Calculated properties

[GGA-PBEsol] YScIrNi (space group F-43m), (110) surface, 11.6 Å film: specific surface energy = 1.4 J m-2